Simulation summary

formula; system; method; remark; relative energy of the initial configuration (zero: neutral passivated defect alone + gaseous NH3) [eV]; energy of the activated complex (ref. charge-neutral passivated site alone and free NH3) [eV]; E_final − [E(isolated neutral passivated site) + E(NH3, gas)] [eV]
interface between SiO2 and Si(001) in model 3; Si dangling bond (backed by three Si, a centre of the Pb family) near the interface, 0.9 Å into the Si from interface 1, total charge 0, reaction: Si-H + NH3 → Si-NH2 + H2; r2SCAN+rVV10; "one path at one site in one model; not checked against measurements"; -0.30; 1.03; -0.11